When the reaction O-H* + RuCpEt(CO)2 → O-Ru(C5H5)(CO)2* + C2H6 (RuCpEt(CO)2 = dicarbonyl(cyclopentadienyl)(ethyl)ruthenium) on methylated amorphous SiO2 (a model of SiOCH), with 2.8 Si-CH3 and 1.4 OH per nm² (1.45 nm² cell) is calculated with r²SCAN+rVV10 (remark: one patch of a glass that a learned potential made; the slab may have a lower form), the length of the new Ru-O bond in the product is 2.05 Å.